First-principles data

Crystal  Case  Theory  Remark  Result
the reaction Ir(C2H4)2(acac)* → Ir(CH3C(O)CC(CH3)O)(C2H4)2* + H* on Ir(211) precovered with 4.4 Al per nm²  1.82 nm² cell, acac: acetylacetonate  harmonic transition-state theory on RPBE//rev-vdW-DF2  the barrier may be far too high, as the path may not begin at the reactant's lowest pose; may be too fast, as any rise to the separated fragments isn't counted  log10 of the probability of reaction per surface impingement from the gas at 300 °C -0.2
surface reaction HCOOH(ads) → CHOH(ads) + O(ads) on Rh(211) precovered with 1.7 ethylcyclopentadienyl groups per nm²  1.78 nm² surface supercell  harmonic transition-state theory on optB88-vdW//rev-vdW-DF2  the same calculation in rev-vdW-DF2 missed its lab check on clean surfaces' barriers; any barrier to entering the layer is left out  log10 of the reactive sticking coefficient at 300 °C, neglecting site blocking by the layer -2.7
reaction Ru(acac)3* → Ru(acac)2* + acac* on Al-terminated RuAl(100) precovered with 11.2 H per nm²  1.61 nm² cell, acac: acetylacetonate  harmonic transition-state theory on r2SCAN+rVV10//rev-vdW-DF2  the same calculation in rev-vdW-DF2 missed its lab check on clean surfaces' barriers; any barrier to entering the layer is left out; may be too fast, as any rise to the separated fragments isn't counted  log10 of the reactive sticking coefficient at 300 °C, neglecting site blocking by the layer 0.0
elementary step (CH₃)₂NNH₂* ⟶ CH₃N(CH₂)NH₂* + H* on a Ru(0001) surface precovered with 4-isopropyltoluene at 0.6 nm⁻²  1.59 nm² cell, cymene: p-cymene  harmonic transition-state theory on rev-vdW-DF2  this method missed its lab check on clean surfaces' barriers; any barrier to entering the layer is left out; may be too fast, as any rise to the separated fragments isn't counted  log10 of the reactive sticking coefficient at 300 °C, neglecting site blocking by the layer 0.0
H elimination from adsorbed CH₃CHCH₂ to adsorbed CH₂CHCH₂ on Si-terminated PtSi(011) (lattice axes b < a < c) carrying 12.7 Pt/nm²  1.58 nm² surface supercell  harmonic transition-state theory on optB88-vdW//rev-vdW-DF2  the same calculation in rev-vdW-DF2 missed its lab check on clean surfaces' barriers; the layer has a lower arrangement that the search missed; the surface itself rearranges; counts from the reactant's rearranged layer; the layer is metastable  log10 of the probability of reaction per surface impingement from the gas at 300 °C -0.3
HCHO(ads) → CH₂(ads) + O(ads) on Mo(110) at a PF₃ precoverage of 3.6 nm⁻²  1.12 nm² surface supercell  harmonic transition-state theory on optB88-vdW//rev-vdW-DF2  the same calculation in rev-vdW-DF2 missed its lab check on clean surfaces' barriers; any barrier to entering the layer is left out  log10 of the reactive sticking coefficient at 300 °C, neglecting site blocking by the layer 0.0
reaction Ti(N(CH3)2)3(Cp)* → Ti(cyclo[CCHCHCHCH])(N(CH3)2)3* + H* on Si-terminated C54-TiSi2(111) precovered with 7.7 CH3 per nm²  1.82 nm² surface supercell  harmonic transition-state theory on r2SCAN+rVV10//rev-vdW-DF2  the same calculation in rev-vdW-DF2 missed its lab check on clean surfaces' barriers; the barrier may be too high, as the path starts above the reactants' lowest state; the surface itself rearranges; the layer rearranges into a higher form than its reference, and a lower one may exist; may be too fast, as any rise to the separated fragments isn't counted  log10 of the reactive sticking coefficient at 300 °C, neglecting site blocking by the layer -26.6
SiHCl₃* → SiCl₃* + H* on δ-Ni₂Si(100) (axes b < a < c), Ni termination, 22.9 Ni per nm² precoverage  1.05 nm² surface supercell  harmonic transition-state theory on r2SCAN+rVV10//rev-vdW-DF2  the same calculation in rev-vdW-DF2 missed its lab check on clean surfaces' barriers; may include the slab's own magnetism; the saddle is mainly another motion than the bond's breaking; may be too fast, as any rise to the separated fragments isn't counted  log10 of the probability of reaction per surface impingement from the gas at 300 °C 0.0